[HISS] Zr6ScGa2P3 (C2/m): atomic volume = 20.2 Å^3/atom